Simulation summary

PbZnSe2 in No. 166 (1 GPa) was studied in DFT-PBEsol, where its electronic density of states near the Fermi level (within about 0.2 eV) equals 0.060 states/eV per atom.
AgCuZn2 in No. 123 (+4.5% uniaxial strain parallel to [110]) was studied in WC, where its electronic density of states near the Fermi level (within about 0.2 eV) equals 0.255 states/eV per atom and its average Fermi velocity equals 12.61 10⁵ m/s.
Hg4S2SeTe in No. 47 was studied in DFT (r2SCAN), where its electronic density of states near the Fermi level (within about 0.2 eV) equals 0.419 states/eV per atom.
VMoO5 in I4mm was studied in DFT-PBE, where its electronic density of states near the Fermi level (within about 0.2 eV) equals 0.300 states/eV per atom.
TlLi2CuS2 in No. 187 was studied in DFT (LDA), where its electronic density of states near the Fermi level (within about 0.2 eV) equals 0.149 states/eV per atom.
Within PW91, L12 YPt3 is found to have an electronic density of states near the Fermi level (within about 0.2 eV) of 0.654 states/eV per atom and an average Fermi velocity of 4.195 10⁵ m/s.
SrAl2NbO6 in I-42m was studied in PBE+U, where its electronic density of states near the Fermi level (within about 0.2 eV) equals 0.487 states/eV per atom.
Within r2SCAN+D3(BJ), AuAlO2 in No. 107 (8 GPa) is found to have an electronic density of states near the Fermi level (within about 0.2 eV) of 0.351 states/eV per atom and an average Fermi velocity of 3.386 10⁵ m/s.
Within revTPSS, CoAl4 in No. 87 is found to have an electronic density of states near the Fermi level (within about 0.2 eV) of 0.464 states/eV per atom.
B2 AuMg was studied in DFT-PBEsol, where its electronic density of states near the Fermi level (within about 0.2 eV) equals 0.282 states/eV per atom and its average Fermi velocity equals 13.43 10⁵ m/s.
Within GFN1-xTB (tight binding), BC8 Ge (1 GPa) is found to have an electronic density of states near the Fermi level (within about 0.2 eV) of 0.169 states/eV per atom.
half-Heusler NiZnSb (uniaxial strain ∥ [111]: +1.5%, transverse dimensions constant) was studied in DFT-PBEsol, where its electronic density of states near the Fermi level (within about 0.2 eV) equals 0.379 states/eV per atom, its average Fermi velocity equals 8.316 10⁵ m/s, its strain energy equals 1.774 meV per atom and its applied uniaxial stress (σ > 0 for tension) equals 2.411 GPa.